{"formula": "Zr6IrC4", "sg": "Cmcm", "case": "193Ir Mössbauer spectrum", "xc": "r²SCAN", "quadrupole splitting (Ir) [mm/s]": -5.17, "field gradient Vzz (Ir) [×10²¹ V/m²]": -31.7, "field gradient's asymmetry (Ir)": 0.59}
{"formula": "BaAg2MnS4", "sg": "I222", "xc": "r²SCAN", "rms displacement along one axis at 298 K (Ag) [Å]": 0.161, "rms displacement along one axis at 298 K (Ba) [Å]": 0.121, "rms displacement along one axis at 298 K (Mn) [Å]": 0.137, "rms displacement along one axis at 298 K (S) [Å]": 0.131}
{"formula": "Y2TiTe4", "sg": "C2/m", "xc": "r²SCAN", "Neel temperature [K]": 38}
{"formula": "TaFeRhPt", "sg": "Pmmm", "xc": "r²SCAN", "field gradient Vzz (Ta) [×10²¹ V/m²]": 1.39, "field gradient's asymmetry (Ta)": 0.40, "quadrupole coupling size (Ta) [MHz]": 107, "highest NQR line (Ta) [MHz]": 22.5}
{"formula": "Zr2CuAu", "sg": "Pmma", "case": "Au-197 Mossbauer data", "xc": "r²SCAN", "quadrupole splitting (Au) [mm/s]": -1.46, "field gradient Vzz (Au) [×10²¹ V/m²]": -12.9, "field gradient's asymmetry (Au)": 0.65}
{"formula": "SrCaSn", "sg": "Pnma", "case": "Sr(i) center, in the growth that favours it most", "xc": "r²SCAN with HSE06 band edges", "remark": "further charges may be stable", "formation energy with Fermi level at valence band top (charge +2) [eV]": 1.33, "formation energy with Fermi level at valence band top (charge +1) [eV]": 1.98}
{"formula": "IrPdAs", "sg": "P4/nmm", "case": "Ir-193 Mossbauer data", "xc": "r²SCAN", "quadrupole splitting (Ir) [mm/s]": 1.08, "field gradient Vzz (Ir) [×10²¹ V/m²]": 6.99, "field gradient's asymmetry (Ir)": 0.00}
{"formula": "Sc3Hf", "sg": "Pmm2", "xc": "r²SCAN", "electrons outside the atoms per formula unit": 0.16}
{"formula": "TiTaMn2Ir2Al2", "sg": "P-4m2", "xc": "r²SCAN", "field gradient Vzz (Ir) [×10²¹ V/m²]": 3.51, "field gradient's asymmetry (Ir)": 0.21, "quadrupole coupling size (Ir) [MHz]": 69.3, "highest NQR line (Ir) [MHz]": 34.9}
{"formula": "Eu4OI6", "sg": "P63mc", "xc": "r²SCAN+U", "Curie temperature [K]": 7.3, "mean field temperature [K]": 15, "Curie Weiss temperature [K]": 15, "magnon bandwidth [meV]": 1.9, "spin wave stiffness [meV Å²]": 1.8, "exchange stiffness [pJ/m]": 0.05}
{"formula": "GaAlSb2", "sg": "P-4m2", "case": "Sb(Al) center, in the growth that favours it most", "xc": "r²SCAN+rVV10 with HSE06 band edges", "remark": "further charges may be stable", "formation energy with Fermi level at valence band top (charge +2) [eV]": 0.47, "formation energy with Fermi level at valence band top (charge +1) [eV]": 0.85, "formation energy with Fermi level at valence band top (charge 0) [eV]": 1.78, "formation energy with Fermi level at valence band top (charge -2) [eV]": 4.39}
{"formula": "Tb4OsBr4", "sg": "C2/c", "case": "Os-189 Mossbauer data", "xc": "r²SCAN+rVV10", "quadrupole coupling (Os) [mm/s]": 13.28, "field gradient Vzz (Os) [×10²¹ V/m²]": 18.6, "field gradient's asymmetry (Os)": 0.02}
{"formula": "Sr5TaN4F2", "sg": "Amm2", "xc": "r²SCAN", "hole mass (along c) [m_e]": 0.92, "hole mass (along b) [m_e]": 1.4, "hole mass (along a) [m_e]": 6.7}
{"formula": "NiPd6Au2", "sg": "Fmmm", "case": "Au-197 Mossbauer data", "xc": "r²SCAN", "quadrupole splitting (Au) [mm/s]": -0.46, "field gradient Vzz (Au) [×10²¹ V/m²]": -4.36, "field gradient's asymmetry (Au)": 0.10}
{"formula": "Tl2HgGeTe4", "sg": "I-42m", "xc": "r²SCAN+rVV10", "rms displacement along one axis at 0 K (Tl) [Å]": 0.051, "rms displacement along one axis at 0 K (Hg) [Å]": 0.047, "rms displacement along one axis at 0 K (Ge) [Å]": 0.045, "rms displacement along one axis at 0 K (Te) [Å]": 0.044}
{"formula": "melt-quenched amorphous Ge50Se29Te21", "xc": "r²SCAN with HSE06's shift", "remark": "a learned potential made the glass; this method failed a lab check: Tauc gap, between like materials", "calculated Tauc gap [eV]": 0.505}